Calculated properties

We ran r²SCAN+rVV10 on indium(III) selenide (Imm2) and found that its electron effective mass is 0.14 m₀. Experimentally, In2Se3 (phase not stated) has an electron mass of 0.24 m_e.
We ran r²SCAN+rVV10 on Pb2CuCl6 (P21/c) and found that its electron effective mass along c is 9.9 m₀, its m_e* (⊥ bc) is 19 m₀ and its electron m* (∥ b) is 34 m₀.
When C9H7FO2S (P-1) is calculated with r²SCAN+rVV10, the ΔH_f is -0.17 eV per atom.
We ran r²SCAN+rVV10 on NaNdSe2 (R-3m) and found that its principal component of the electric field gradient at the sodium site is 0.00 ×10²¹ V/m², its principal component of the electric field gradient at the selenium site is -0.093 ×10²¹ V/m² and its EFG asymmetry (Se) is 0.00.
When Hf2MnPt (P4/mmm) is calculated with DFT-r2SCAN, the NN Hf–Mn separation is 2.75 Å and the NN Hf–Pt separation is 2.84 Å.
When Ag2ZrF6 (P21/c) is calculated with DFT-r2SCAN, the principal component of the electric field gradient at the silver site is 3.29 ×10²¹ V/m², the EFG asymmetry (Ag) is 0.70, the principal component of the electric field gradient at the zirconium site is 3.62 ×10²¹ V/m², the EFG asymmetry (Zr) is 0.38, the Zr quadrupolar coupling constant C_Q (absolute value) is 15.4 MHz and the highest ν_NQR(Zr) is 4.50 MHz.
When Sr8RhCu2 (C2/m) is calculated with r²SCAN+rVV10, the net spin moment is 0.06 μB per atom.
We ran DFT-r2SCAN on Chevrel-phase YbMo6S8 and found that its free-carrier plasma frequency is 1.39 eV, its Fermi velocity v_F (rms) is 1.21 ×10⁵ m/s, its figure of merit ρ_0λ is 37.8 ×10⁻¹⁶ Ω m², its ω_p,min is 1.26 eV, its max. plasma freq. is 1.61 eV and its ρ_0λ along the best axis is 28.0 ×10⁻¹⁶ Ω m².
When ScNi3Al2 (P6/mmm) is calculated with DFT-r2SCAN, the spectral extent of optical hyperbolicity is 0.00 eV and the average imaginary part of the interband relative permittivity (800–2500 nm) is 33.
We ran DFT-r2SCAN on SrRh2 (P63/mmc) and found that its ε_2 at 3 eV excluding the intraband (Drude) term is 13 and its ε_2 at 5 eV excluding the intraband (Drude) term is 5.6.
When Tl2Hg3Br8 (C2/m) is calculated with r²SCAN+rVV10, the centroid of the occupied Br 4p PDOS (E_VBM = 0) is -1.61 eV.
We ran DFT-r2SCAN on ZnRhTeO6 (P-31c) and found that its average partial charge on zinc by Bader partitioning is 1.46 e, its average partial charge on rhodium by Bader partitioning is 1.63 e, its average partial charge on tellurium by Bader partitioning is 3.34 e and its average partial charge on oxygen by Bader partitioning is -1.07 e.
When Mn3Te2Se2 (C2/m) is calculated with DFT-r2SCAN, the maximum integrated spin magnetization within an atomic sphere is 4.01 Bohr magnetons.
When LaYRhIr (F-43m) is calculated with DFT-r2SCAN, the optical dielectric constant (real part, 633 nm) is -1.6 and the Im(ε) at 633 nm is 15.
When lithium superoxide (Pbca) is calculated with DFT-r2SCAN, the computed minimum direct band gap is 0.48 eV.
When the 99Ru Mössbauer parameters of V14MoRu (P4/mmm) is calculated with DFT-r2SCAN, the isomeric shift of ruthenium referred to Ru metal is 0.26 mm/s, the Ru quadrupole coupling constant is -0.05 mm/s, the principal component of the electric field gradient at the ruthenium site is -0.63 ×10²¹ V/m² and the EFG asymmetry (Ru) is 0.00.